Computed values

When CaLa$_{2}$Pt$_{2}$PdSn$_{3}$(010) (Amm2) (13.1 Å thick film) is calculated with HISS, the D(E) averaged from about 0.2 eV below to about 0.2 eV above E$_{F}$ is 0.340 states/eV per atom.
When CaPdAuAg(100) (I$\bar{4}$m2) (4.2 Å thick film) is calculated with HISS, the D(E) averaged from about 0.2 eV below to about 0.2 eV above E$_{F}$ is 0.245 states/eV per atom.
We ran DFT-r2SCAN on a (100)-oriented film of TaGa$_{2}$Al (~11 Å slab cut parallel to the {110} planes of the tetragonal parent structure) and found that its D(E) averaged from about 0.2 eV below to about 0.2 eV above E$_{F}$ is 0.368 states/eV per atom.
We ran DFT-r2SCAN on the (110) surface of VRu2Ga (Fm-3m) (6.3 Å film) and found that its D(E) averaged from about 0.2 eV below to about 0.2 eV above E$_{F}$ is 0.821 states/eV per atom.
When Sc$_{6}$Sn$_{2}$N(111) (Fm$\bar{3}$m) (5.1 Å thick film) is calculated with r2SCAN+D3(BJ)-ATM, the D(E) averaged from about 0.2 eV below to about 0.2 eV above E$_{F}$ is 1.130 states/eV per atom.
When WMoIrAg(010) (Pmm2) (15.7 Å thick film) is calculated with DFT-PBEsol, the D(E) averaged from about 0.2 eV below to about 0.2 eV above E$_{F}$ is 0.799 states/eV per atom.
When Ti$_{4}$CoZn$_{3}$ (P4/mmm) is calculated with SOGGA, the D(E) averaged from about 0.2 eV below to about 0.2 eV above E$_{F}$ is 0.743 states/eV per atom.
We ran DFT-r2SCAN on Ta4Pt5Zn (P4/mmm) and found that its D(E) averaged from about 0.2 eV below to about 0.2 eV above E$_{F}$ is 0.434 states/eV per atom.